## MgTi$_{2}$N$_{3}$ in P-3m1
GGA-PBEsol results
weighted surface energy of the Wulff shape: 1.32 J/m2
largest {hkl} Wulff area fraction: 100 %
particle flatness (Wulff model): 1
elongation of the equilibrium crystal habit: 1.02
particle sphericity from the Wulff construction: 0.81
formation energy at a particle size of 5 nm: -1.505 eV per atom

## PdPt3Sn4S4 in P-1
HSE results
calculated E$_{g}$: 0.88 eV

## Na$_{2}$AgSb in Cmcm
r2SCAN+rVV10 results
formation energy per atom: -0.42 eV per atom

## Be$_{4}$GeSi$_{2}$BC$_{3}$N in R3m, (0001) facet
r²SCAN results
E$_{surf}$: 1.46 J/m2

## Sr$_{2}$PaN$_{3}$ in C2/m, neutral N vacancy, at the N-rich extreme
r²SCAN results
defect formation energy: 3.62 eV

## ThTc$_{3}$B$_{2}$ in P6/mmm
r²SCAN results
formation energy per atom: -0.31 eV per atom

## celestine (strontium sulphate), carriers: electrons
HSE06 with spin-orbit coupling where it matters, at 300 K results
density of states effective mass for electrons m$_{de}$ with the HSE06 hybrid functional: 0.48 m_e

## TaTe$_{2}$Cl$_{6}$ in P-1
HSE results
calculated E$_{g}$: 1.26 eV

## Cu4Be in P21/m, no spin
r²SCAN results
volume per atom: 10.8 Å^3/atom

## BaPbS$_{2}$ in Amm2
r2SCAN+rVV10 results
D$_{calc}$: 5.75 g/cc
crystal binding energy relative to isolated atoms: 4.41 eV per atom

## NaTa$_{12}$Nb$_{4}$W$_{5}$TeSe in P4/nmm
r²SCAN results
volume per atom: 18.2 Å^3/atom

## Li$_{2}$PrAlO$_{4}$ in I-42m, (102) facet
DFT-LDA results
E$_{surf}$: 1.41 J/m2

## thorium diarsenide (ThAs$_{2}$) in Pnma
r²SCAN results
magnetic moment: 0.00 Bohr magnetons per atom

## copper(II) tantalate (CuTa$_{2}$O$_{6}$) in P1
r²SCAN results
calculated E$_{g}$: 0.90 eV
measured: CuTa2O6 (phase not stated): band gap = 2.4 eV

## Ca$_{12}$Cr$_{11}$TaO$_{48}$ in C222
r2SCAN+U results
remark: the magnetic order is undecided
maximum local magnetic moment: 0.17 Bohr magnetons
saturation magnetic polarisation J$_{s}$: 0.01 T
energy of the lowest non-ferromagnetic order relative to the ferromagnetic state: 0.0 meV per magnetic atom

## MgSc2SiO6 in P21/c
r²SCAN results
D$_{calc}$: 4.20 g/cc
crystal binding energy relative to isolated atoms: 6.53 eV per atom

## LiCu$_{2}$Mg$_{2}$Be$_{2}$Al$_{3}$S$_{10}$ in P2$_{1}$
r2SCAN, without spin-orbit coupling, over all directions results
conduction-band effective mass: 0.41 m_e

## ScTa$_{5}$O$_{14}$ in C2
r²SCAN results
volume per atom: 12.0 Å^3/atom

## MnTi7O16 in Pmm2, (101) surface
r²SCAN results
E$_{ad}$ of H$_{2}$O on a metal(loid) cation: -0.96 eV
E$_{ad}$ of NH$_{3}$ on a metal(loid) cation: -1.46 eV
E$_{ads}$(H$_{2}$O) − E$_{ads}$(NH$_{3}$) on a metal or metalloid ion: 0.50 eV

## K15N16O16ClF32 in P1
r2SCANh results
formation energy per atom: -1.36 eV per atom

## Ca2GaTaO6 in P21/c, (001) surface, against: GaN
band alignment (HSE06, as a correction to r2SCAN) results
remark: from the mean of two faces 2.0 eV apart; about 1.8 eV less on a face of like energy
barrier height for electron injection from GaN (HSE06): 2.62 eV

## NaLa$_{7}$Ni$_{8}$O$_{16}$(O$_{2}$)$_{8}$ in P-1
r2SCAN+U results
volume per atom: 13.0 Å^3/atom

## Ra2InSb2F in P42/mcm
r²SCAN results
formation energy per atom: -1.69 eV per atom

## Ag$_{2}$HgGeSe$_{3}$S in Cm
r2SCAN+rVV10 results
minimum site-exchange energy of two unlike atoms: 0.08 eV